Relaxed structures from a DFT study of In on Hf's site near the interface of amorphous HfO2 on amorphous InGaZn4O7

They can include metastable forms and reference structures, such as a clean host or a free molecule. Learned potentials proposed many of the starting structures, and made any amorphous part.

A periodic cell (Ga22Hf79In23O314Zn88, charge +1), relaxed in HSE06:
526
Lattice="11 11 0 -11 11 0 0 0 26.5684" pbc="T T T"
O -6.561 8.633 0.012
O 4.386 8.658 0.203
O -0.038 7.187 0.592
O 2.98 17.487 0.586
O -0.042 18.066 0.587
O 2.948 6.582 0.73
In 1.545 13.531 0.833
In 1.272 2.664 0.878
O 6.766 8.932 0.935
O -4.187 9.03 0.875
O -1.303 9.56 0.879
O -1.325 20.363 1.042
Zn -3.65 7.146 1.098
Zn 0.163 10.824 1.065
Zn 0.101 21.675 1.148
O -9.064 10.081 1.15
Zn -5.536 12.844 1.152
Zn -3.704 18.056 1.164
O -4.822 5.577 1.295
Zn -8.106 8.428 1.276
O -4.859 16.488 1.302
O 1.362 15.492 1.448
O 1.444 4.575 1.513
O 1.873 10.005 1.505
O -5.875 10.991 1.476
O 5.197 10.988 1.535
Zn 5.88 12.817 1.462
Zn 2.865 8.409 1.553
In 7.963 10.477 1.606
In -3.035 10.601 1.59
O -0.195 1.521 1.936
Zn 4.412 17.032 1.916
Zn 4.432 6.025 2.012
O -0.054 12.625 2.022
Zn -7.72 11.134 2.12
Zn -0.859 8 2.196
Zn 3.347 11.09 2.175
O 7.781 12.412 2.303
Zn -0.84 18.805 2.265
Zn -5.461 9.201 2.44
O -8.463 12.912 2.449
Zn 5.538 9.139 2.538
O -3.073 12.378 2.52
O 2.691 12.907 2.467
O -5.64 14.153 2.505
O 5.409 14.29 2.59
O -2.089 4.108 2.683
Zn -4.067 4.418 2.692
O -6.792 7.877 2.746
O -2.092 15.109 2.688
Zn -4.084 15.242 2.653
Ga -1.735 2.336 2.754
O -2.575 7.247 2.781
Ga -1.613 13.366 2.808
O -2.606 18.192 2.827
O 4.25 7.799 2.932
Zn 1.487 16.184 3.213
Zn 1.5 5.222 3.281
O -4.011 9.929 3.574
O 7.061 9.936 3.598
O 3.47 16.498 3.603
Zn 0.968 1.862 3.732
O 3.492 5.407 3.652
O 0.11 6.514 3.69
Zn 1.059 12.853 3.728
In -7.283 14.214 3.708
O 0.114 17.492 3.687
In 3.767 14.261 3.755
O -0.744 9.184 3.928
O -7.064 10.622 3.958
O 4.002 10.573 4.019
O -0.715 20.147 3.966
In -1.942 5.712 4.12
In -2.005 16.652 4.155
Zn -5.237 11.274 4.337
O 1.713 3.543 4.447
Zn 8.218 8.64 4.448
Zn -2.823 8.675 4.418
Zn 5.794 11.207 4.425
O 1.77 14.562 4.438
O -1.018 1.866 4.464
O -0.925 12.908 4.541
Ga 3.7 18.175 4.459
O -3.896 4.892 4.618
O 2.188 8.356 4.587
O -3.968 15.852 4.576
O 2.206 19.363 4.604
Ga 3.616 7.035 4.653
Zn -0.871 10.968 4.703
Ga 0.399 7.968 4.788
Zn 10.147 10.923 4.753
Ga 0.424 18.922 4.82
O -6.013 13.102 5.022
O 5.036 13.088 5.039
O -9.731 11.32 5.103
O 1.312 11.306 5.095
Ga 2.751 10.028 5.18
Ga -8.258 10.065 5.175
Zn -4.64 14.357 5.511
Zn 6.384 14.38 5.498
O -5.929 7.447 5.627
O -2.722 7.2 5.666
O -2.749 18.161 5.691
O 5.039 7.388 5.75
Zn 1.038 4.691 5.926
O -0.964 4.96 5.862
Zn 1.016 15.656 5.939
O -0.986 15.937 5.877
Zn -1.434 3.061 6.089
Zn -4.486 6.168 6.065
O -2.111 10.446 6.095
O 8.896 10.427 6.13
Zn -1.422 14.037 6.134
Zn -4.499 17.13 6.067
O 2.379 6.094 6.243
O -4.995 10.894 6.345
O 6.002 10.844 6.409
O 2.264 17.039 6.42
O 0.084 7.946 6.59
O 0.045 18.923 6.603
Ga 1.186 1.361 6.661
Zn -5.641 9.026 6.734
Ga 1.2 12.331 6.654
O -3.232 13.433 6.739
O 7.777 13.422 6.726
Zn -6.342 12.326 6.762
Zn 4.68 12.32 6.772
O 0.444 2.996 6.931
Zn 5.326 8.963 6.851
O 3.281 9.498 6.901
O -7.644 9.608 6.869
Ga -3.33 11.528 6.929
O -5.633 15.52 6.903
O 5.363 15.548 6.888
Ga 7.674 11.512 6.956
O 0.475 13.971 6.951
In -1.542 6.572 7.317
Zn -0.843 9.579 7.33
In -1.556 17.552 7.339
O 2.869 12.124 7.411
O -8.156 12.183 7.426
Zn -0.832 20.567 7.386
Zn 3.722 5.336 7.478
Zn 3.687 16.283 7.494
Zn 2.014 7.681 7.56
O 0.131 0.287 7.721
O 0.133 11.272 7.717
Zn 1.871 18.535 7.675
O -3.361 5.535 7.996
O -3.362 16.526 8.023
O -4.677 8.356 8.342
O 6.294 8.346 8.441
In -4.423 14.686 8.446
In 6.579 14.681 8.429
Ga -8.33 10.463 8.464
Ga 2.677 10.458 8.497
O 5.26 13.035 8.505
O -5.765 13.05 8.502
Zn 0.637 3.905 8.725
O -0.326 5.59 8.737
O -1.645 8.406 8.718
O -3.32 11.272 8.739
Zn 0.662 14.897 8.736
O -0.289 16.596 8.735
O 3.505 6.888 8.785
O 7.704 11.267 8.761
O -1.614 19.397 8.772
O 1.475 20.079 8.841
O 2.596 4.169 8.928
O 1.487 9.082 8.888
O 2.624 15.14 8.934
O 3.493 17.891 8.893
Zn -7.686 13.374 9.209
Zn 3.335 13.352 9.216
Ga 0.263 0.931 9.448
Zn -6.376 8.364 9.45
Ga 0.257 11.929 9.442
In -4.25 6.469 9.61
O -6.804 10.262 9.602
O 4.201 10.253 9.636
Zn 5.755 11.531 9.614
Zn -5.264 11.556 9.597
In -4.257 17.505 9.619
Zn 4.573 8.318 9.679
O -0.296 2.599 9.822
In -3.331 9.363 9.789
In 7.711 9.356 9.84
O -8.943 11.765 9.839
O 2.056 11.793 9.829
O -0.308 13.596 9.813
O 5.372 15.906 10.037
O -5.639 15.944 10.069
In -0.127 8.941 10.223
In -0.059 19.955 10.303
In 3.311 5.555 10.436
O -0.892 10.883 10.364
O 10.132 10.895 10.394
Zn -2.75 12.361 10.428
Zn 8.279 12.374 10.425
O -3.647 14.131 10.415
O 7.391 14.142 10.403
Ga -0.726 5.935 10.469
In 3.325 16.503 10.468
Ga -0.707 16.943 10.466
O -4.94 7.994 10.843
O -2.567 6.124 10.89
O 6.224 8.052 10.943
O -2.552 17.13 10.871
O 4.092 13.108 11.047
O 0.469 7.176 11.08
O -4.115 11.001 11.083
O 6.936 11.02 11.102
O -6.949 13.128 11.053
O 0.55 18.139 11.061
Zn -5.445 14.376 11.375
Zn 5.593 14.355 11.363
O -2.096 8.886 11.466
In -7.659 10.995 11.534
In 3.34 11.027 11.545
O -2.008 19.885 11.509
Zn -2.552 4.277 11.639
O 3.729 7.326 11.596
Zn -2.564 15.283 11.614
O -0.532 4.575 11.717
O -0.564 15.571 11.708
Zn -0.226 2.636 11.778
Zn -0.227 13.641 11.768
O -9.388 9.819 11.949
O 1.589 9.926 11.982
Zn 2.016 8.061 12.096
O 2.312 15.617 12.09
O 3.723 17.9 12.104
O 2.42 4.723 12.165
Zn -1.553 10.626 12.222
Zn 9.445 10.646 12.248
Zn 2.069 18.963 12.168
O -1.914 12.604 12.277
O 9.096 12.625 12.302
Zn -8.252 13.71 12.409
Zn 2.766 13.698 12.418
Zn -2.689 7.405 12.546
Zn -2.731 18.405 12.515
Ga -5.818 7.95 12.553
Ga 5.164 8.024 12.586
O -6.29 9.727 12.582
O 4.742 9.829 12.633
Zn -4.635 10.786 12.934
Zn 6.414 10.828 12.947
O 1.034 1.861 12.986
O 1.026 12.891 12.991
Zn 0.604 5.482 13.071
Zn 0.583 16.449 13.062
O -5.853 14.999 13.207
O 5.164 15.028 13.169
O -4.452 7.045 13.423
O 6.513 7.019 13.412
O -7.248 11.93 13.459
O 3.709 12.014 13.464
O -2.81 15.102 13.542
O -2.793 4.13 13.567
Zn 3.507 16.152 13.619
O 1.457 7.167 13.718
Zn -9.932 10.871 13.701
Zn 1.043 10.908 13.706
Zn 3.494 4.977 13.827
O -4.455 12.61 13.798
O 6.567 12.646 13.798
Ga -2.732 13.273 13.837
O 1.385 18.133 13.776
O -1.431 6.689 13.88
O -0.802 9.985 13.868
Ga 8.291 13.302 13.868
O -1.481 17.678 13.875
O -0.786 21.001 13.896
Zn -4.494 5.104 13.977
Zn -4.494 16.089 13.955
Zn -0.224 8.145 14.293
O -3.852 9.597 14.294
O 7.173 9.59 14.273
Zn -0.27 19.128 14.298
O 2.938 3.144 14.429
O 2.975 14.256 14.436
O -0.046 4.305 14.643
O 4.498 8.149 14.629
Zn -6.915 10.254 14.61
Zn 4.07 10.313 14.588
O -0.058 15.288 14.637
Hf -6.186 13.206 14.707
Hf 4.824 13.27 14.674
O -6.489 8.217 14.759
O -8.808 9.743 14.915
O 2.206 9.764 14.919
Hf 1.104 2.686 15.016
Hf 1.156 13.724 14.988
O -1.714 12.519 15.164
O 9.333 12.565 15.189
Hf -1.704 5.289 15.346
Hf -1.724 16.263 15.321
Hf 2.579 7.73 15.395
Hf -2.268 10.333 15.365
Hf 8.737 10.34 15.369
O 3.115 16.784 15.446
Hf 2.565 18.73 15.423
O 3.039 5.757 15.535
Hf 6.507 7.838 15.493
Hf -4.504 7.856 15.536
O -3.725 5.915 15.617
O -10.036 11.852 15.625
O 0.966 11.891 15.608
O -3.737 16.892 15.601
O -6.224 11.671 16.039
O 4.779 11.707 16.002
O 5.135 14.791 16.041
O 0.642 7.945 16.116
O -2.539 8.362 16.12
O -5.943 14.769 16.054
O 0.619 18.986 16.139
O -2.542 19.353 16.093
O -2.81 14.762 16.214
O -2.781 3.795 16.25
O 7.544 11.488 16.537
O -0.744 10.005 16.595
O -3.46 11.45 16.567
O -0.792 21.022 16.651
O 1.826 3.284 16.832
O 1.836 14.327 16.826
O 5.845 9.11 16.947
Hf -9.717 10.262 16.876
Hf 1.311 10.284 16.853
O -5.615 6.553 17.035
O 5.39 6.565 16.999
O -5.132 9.081 17.049
O -1.168 6.041 17.14
Hf 3.405 15.63 17.1
O -1.186 17.025 17.108
Hf 3.358 4.628 17.218
O -8.13 8.735 17.216
O 2.908 8.734 17.183
Hf -2.254 13.065 17.187
Hf 8.752 13.09 17.216
Hf -4.41 15.693 17.35
Hf -4.395 4.727 17.379
Hf -0.908 8.056 17.431
Hf -0.941 19.032 17.427
Hf 5.85 11.064 17.641
Hf -5.155 11.047 17.691
O -0.753 14.498 18.045
O -0.73 3.517 18.063
O -9.092 11.653 18.141
O 1.954 11.69 18.075
Hf -6.54 7.908 18.203
Hf 4.489 7.912 18.165
O -0.853 1.047 18.32
O -0.859 12.018 18.285
O -3.754 13.817 18.299
O 7.239 13.838 18.312
O 2.977 17.183 18.328
O 3.029 6.239 18.432
Hf 0.908 2.292 18.544
Hf 0.904 13.283 18.506
O -6.102 15.237 18.514
O 4.891 15.25 18.5
O 0.339 9.378 18.613
O 0.296 20.353 18.631
O -3.324 16.77 18.719
O -3.301 5.82 18.768
O -2.216 8.631 18.936
O -2.27 19.634 18.905
O -6.326 9.873 18.98
O 4.751 9.854 18.957
O -3.522 11.215 19.027
O 7.485 11.246 18.999
O 2.332 3.808 19.2
Hf -1.416 5.101 19.194
O -5.899 12.459 19.222
O 5.088 12.461 19.191
O 2.318 14.749 19.234
Hf -1.454 16.075 19.168
O 0.309 17.798 19.333
O 0.349 6.843 19.374
Hf 9.356 10.578 19.545
Hf -1.639 10.587 19.564
O -5.369 7.404 19.84
O 5.631 7.424 19.853
Hf -6.803 14.198 20.101
Hf 4.188 14.195 20.074
Hf 1.862 16.615 20.08
Hf 1.857 5.639 20.173
O -2.342 3.604 20.337
Hf -3.328 7.629 20.277
Hf 7.663 7.683 20.303
Hf -3.798 12.95 20.266
Hf 7.205 12.954 20.274
Hf 1.029 19.647 20.328
Hf 1.057 8.736 20.351
O -2.355 14.606 20.374
Hf 4.344 10.948 20.536
O 0.608 12.947 20.502
O 0.625 2.027 20.564
O 2.393 10.281 20.569
Hf -6.665 10.944 20.587
O 2.756 18.491 20.614
O -8.602 10.13 20.746
O -0.073 15.64 20.733
O -0.044 4.675 20.751
O 2.707 7.538 20.797
O -2.025 12.101 20.83
O 8.971 12.085 20.835
O -2.039 17.364 20.909
O -2.005 6.363 20.956
O -0.131 10.288 21.042
O -0.119 21.289 21.016
O -7.756 12.636 21.09
O -5.065 14.391 21.078
O 5.904 14.363 21.101
O 3.575 4.912 21.212
O 3.331 12.636 21.164
O 3.545 15.907 21.232
O -2.642 9.503 21.299
O 8.384 9.473 21.282
O -4.854 11.514 21.414
O 6.146 11.495 21.414
Hf -1.042 2.715 21.585
Hf -0.994 13.707 21.57
Hf -6.295 7.363 21.681
Hf 4.7 7.411 21.679
Hf -9.483 11.607 21.808
Hf 1.58 11.703 21.838
O -6.213 9.404 21.865
O 4.681 9.441 21.925
O -0.036 18.892 22
O -4.247 7.931 22.146
O 0.002 7.912 22.053
O 6.713 7.993 22.184
O 1.397 16.883 22.332
O 1.459 5.799 22.431
Hf -0.784 16.855 22.422
Hf -0.745 5.887 22.487
O 5.704 5.873 22.648
Hf -4.332 10.013 22.644
O -5.244 5.863 22.66
Hf 6.566 10.059 22.74
O -3.079 13.511 22.678
O 7.921 13.569 22.674
Hf -1.126 20.855 22.831
O -0.159 1.14 22.919
Hf -1.071 9.847 22.868
O 1.643 14.136 22.881
Hf -4.34 15.079 22.901
O 1.574 9.714 23.008
O -0.171 12.099 22.951
Hf 6.513 15.032 22.959
Hf 2.862 15.55 23.136
O -0.599 3.945 23.19
Hf 3.249 4.795 23.247
O -0.735 14.93 23.205
O 1.046 20.685 23.333
O 3.586 7.151 23.395
O -7.438 7.442 23.364
Hf 1.587 7.684 23.411
O -2.729 16.521 23.412
O -2.665 5.451 23.489
O 8.248 10.939 23.469
O -8.298 11.528 23.498
Hf 1.503 18.661 23.49
O -2.683 10.843 23.596
O 4.584 14.44 23.595
O -6.163 14.491 23.587
O 2.345 3.122 23.689
O -2.072 8.208 23.764
O 2.398 11.95 23.779
O -2.129 19.283 23.835
Hf -3.838 7.07 24.087
Hf -3.899 18.087 24.103
O 5.733 11.599 24.238
O -5.223 11.673 24.166
In 0.431 2.487 24.478
O 0.063 6.729 24.535
O -4.818 8.923 24.452
O 6.033 8.889 24.522
Hf 0.502 13.433 24.501
O -0.053 17.762 24.512
Hf -3.24 12.515 24.614
Hf -7.034 12.847 24.563
Hf 7.753 12.486 24.669
O -0.207 9.698 24.786
O 2.443 16.719 24.779
Zn -1.867 4.121 24.867
Hf 4.071 12.864 24.861
O 7.095 14.534 24.93
Zn -1.858 15.126 24.937
O 2.634 5.569 25.044
Hf 1.848 10.424 25
O -3.802 14.584 24.976
O -0.887 20.965 25.039
Hf -8.985 10.47 25.126
O -1.448 13.085 25.131
O -5.376 6.134 25.24
O 2.203 8.403 25.224
O -1.537 2.195 25.256
O 5.608 6.161 25.252
O 2.09 19.427 25.313
Hf -7.065 7.156 25.407
Hf 3.927 7.205 25.545
O 2.392 13.955 25.516
Hf -1.119 8.119 25.669
O -7.147 11.052 25.696
O -0.002 15.119 25.721
O 0.034 21.837 25.661
O 3.673 11.027 25.776
O -9.162 12.581 25.806
Hf -1.217 19.035 25.756
O 0.158 4.076 25.923
O -2.785 7.024 25.913
O -2.831 17.957 25.945
Hf -5.351 10.203 25.991
Hf 5.564 10.182 26.103
O 0.86 11.905 26.052
O -6.317 13.788 26.218
Zn -5.182 15.402 26.182
O 7.311 11.337 26.308
Zn 5.901 15.401 26.259
Hf 1.147 5.74 26.437
O -3.785 11.558 26.364
O 5.071 13.606 26.403
Hf 1.117 16.641 26.383
